DFT results

* dipolar dissociation (DD) channel e⁻ + MoOCl(NH2) → [NH2]⁻ + [MoOCl]⁺ + e⁻ (gas phase): PBE0-D3(BJ)//ωB97X-D3(BJ) (remark: not checked against measurements; a ground state's spin is unsure) thermochemical threshold E_th(0 K) 11.43 eV
* gas-phase dissociative ionization e⁻ + PH2(SiMe3) → PH2 + SiMe3⁺ + 2 e⁻: CCSD(T)//ωB97X-D3(BJ) (remark: not checked against measurements) thermochemical threshold E_th(0 K) 9.47 eV
* the gas-phase dissociative electron attachment e⁻ + CH2tBu → tBu + CH2⁻, parent molecule: neopentyl radical: CCSD(T)//ωB97X-D3(BJ) (remark: not checked against measurements) thermochemical threshold E_th(0 K) 3.42 eV
* the gas-phase dissociative ionization e⁻ + Zn(SiMe3)2 → Zn(SiMe3)⁺ + SiMe3 + 2 e⁻: ωB97M-V//ωB97X-D3(BJ) (remark: not checked against measurements) thermochemical threshold E_th(0 K) 8.64 eV
* dissociative electron capture by Rh(OH) in the gas phase to form Rh⁻ and OH: ωB97M-V//ωB97X-D3(BJ) (remark: not checked against measurements; an atom's spin-orbit lowering may be too small) thermochemical threshold E_th(0 K) 2.21 eV
* the gas-phase ion-pair formation e⁻ + Si(NH2)2 → Si(NH2)⁺ + NH2⁻ + e⁻: r2SCAN-D4//ωB97X-D3(BJ) (remark: not checked against measurements) thermochemical threshold E_th(0 K) 10.55 eV
* gas-phase electron-impact dissociative ionization Sb(OH)3 + e⁻ → OH⁺ + Sb(OH)2 + 2e⁻: B2GP-PLYP-D3(BJ)//ωB97X-D3(BJ) (remark: not checked against measurements) thermochemical threshold E_th(0 K) 16.75 eV
* gas-phase dissociative ionization e⁻ + BMe(NMe2) → B(NMe2)⁺ + CH3 + 2 e⁻: CCSD(T)//ωB97X-D3(BJ) (remark: not checked against measurements) thermochemical threshold E_th(0 K) 11.23 eV
* the gas-phase dissociative electron attachment e⁻ + SnMe3(OPh) → SnMe3 + OPh⁻: PBE0-D3(BJ)//ωB97X-D3(BJ) (remark: not checked against measurements) thermochemical threshold E_th(0 K) 0.66 eV
* the gas-phase ion-pair formation e⁻ + CHF2Cl → CF2Cl⁺ + H⁻ + e⁻: PBE0-D3(BJ)//ωB97X-D3(BJ) (remark: not checked against measurements) thermochemical threshold E_th(0 K) 12.07 eV
* gas-phase dissociative ionization e⁻ + WCl5(NHMe2) → WCl4(NHMe2) + Cl⁺ + 2 e⁻: r2SCAN-D4//ωB97X-D3(BJ) (remark: not checked against measurements) thermochemical threshold E_th(0 K) 15.96 eV
* reaction CH2NH2(g) + e⁻ → NH2CH⁺(g) + H(g) + 2e⁻, parent molecule: aminomethyl radical: B2GP-PLYP-D3(BJ)//ωB97X-D3(BJ) (remark: not checked against measurements) thermochemical threshold E_th(0 K) 11.22 eV